transition-state theory on optB88-vdW//r²SCAN+rVV10 predicts that the reaction [C4H9O3P]H* + MoCl5 → [C4H9O3P]MoCl4* + HCl at a full inhibitor layer of butylphosphonic acid (bound by BuPO3H2 + OH* → PC4H10O3* + H2O; 0.7 per nm²) on methylated a-SiO2 (SiOCH model) with 2.8 Si-CH3 and 1.4 OH per nm² (1.45 nm² surface unit cell, gas-phase pressure of 10 Pa) (remark: not checked against measurements; one patch of a glass that a learned potential made; the slab may have a lower form; with estimated vibrations) has an Ea(from adsorbed state, 400 °C) in the Arrhenius rate law of 0.83 eV, a log10 k_fwd (k_fwd in s⁻¹, adsorbed reactant) at 400 °C of 7.0 and a log10 of the probability of reaction per gas-surface collision at 400 °C of -0.8.